DFT results

*RuCl4 + *Al → *RuCl3 + *AlCl on Ru(0001) by RPBE//rev-vdW-DF2 (remark: this method puts whole depositions too far uphill) -> reaction energy relative to isolated adsorbed species, without coadsorbate interactions -0.71 eV
reaction Ir(EtCp)* + O* → Ir* + cyclo[C(CH2CH3)(O)CHCHCHCH]* on Ir(111) by optB88-vdW//rev-vdW-DF2 (remark: this method puts whole depositions too far uphill) -> reaction energy relative to isolated adsorbed species, without coadsorbate interactions 1.16 eV